crystal & space group & theory & result & experiment \\
\hline
monoclinic Ca$_{2}$HgGa & P2$_{1}$/m & r2SCAN & ρ 5.43 g/cm3; E$_{hull}$ (compound itself excluded from the hull) 43 meV/atom; cohesive energy per atom 2.39 eV/atom; DOS at E$_{F}$ 0.57 per eV per atom & - \\
triclinic CsLi$_{17}$VSb$_{5}$S$_{24}$ & P1 & r2SCAN+rVV10 & ρ 2.58 g/cm3; E$_{hull}$ (compound itself excluded from the hull) 37 meV/atom; cohesive energy per atom 3.53 eV/atom & - \\
monoclinic W$_{3}$Te$_{4}$Se$_{2}$ & C2/c & r2SCAN+rVV10 & ρ 9.30 g/cm3; E$_{hull}$ (compound itself excluded from the hull) 34 meV/atom; cohesive energy per atom 4.76 eV/atom & - \\
monoclinic CaAlGeN$_{3}$ & P2$_{1}$ & r2SCAN+rVV10 & ρ 4.04 g/cm3; E$_{hull}$ (compound itself excluded from the hull) -9 meV/atom; cohesive energy per atom 5.22 eV/atom & - \\
A15 Ta$_{3}$Au & - & r2SCAN & ρ 17.37 g/cm3; E$_{hull}$ (compound itself excluded from the hull) 54 meV/atom; cohesive energy per atom 6.88 eV/atom; DOS at E$_{F}$ 1.47 per eV per atom & - \\
monoclinic KSb$_{5}$S$_{8}$ & Pc & r2SCAN+rVV10 & ρ 4.16 g/cm3; E$_{hull}$ (compound itself excluded from the hull) -6 meV/atom; cohesive energy per atom 3.31 eV/atom & - \\
AcNbO4 & P21/c & r2SCAN+rVV10 & ρ 6.80 g/cm3; E$_{hull}$ (compound itself excluded from the hull) 72 meV/atom; cohesive energy per atom 7.06 eV/atom & - \\
Ti4Cu2Au3C3 & P63/mmc & r2SCAN & ρ 9.93 g/cm3; E$_{hull}$ (compound itself excluded from the hull) 50 meV/atom; cohesive energy per atom 5.53 eV/atom; DOS at E$_{F}$ 0.32 per eV per atom & - \\
Ag2Au3Sc5O10 & Cmcm & r2SCAN & ρ 7.17 g/cm3; E$_{hull}$ (compound itself excluded from the hull) 5 meV/atom; cohesive energy per atom 5.70 eV/atom & - \\
triclinic Ag$_{4}$CuCd$_{7}$In$_{4}$Se$_{15}$At & P1 & HSEsol & ρ 5.89 g/cm3; E$_{hull}$ (compound itself excluded from the hull) 26 meV/atom & - \\
triclinic Na$_{2}$Ti$_{2}$SbO$_{3}$(PO$_{4}$)$_{3}$ & P-1 & r2SCAN & ρ 3.68 g/cm3; E$_{hull}$ (compound itself excluded from the hull) 31 meV/atom; cohesive energy per atom 5.44 eV/atom & - \\
tetragonal DySF & P4/nmm & r2SCAN+rVV10 & ρ 7.45 g/cm3; E$_{hull}$ (compound itself excluded from the hull) -38 meV/atom & density = 7.31 g/cm³ (tetragonal PbFCl type, X-ray density) \\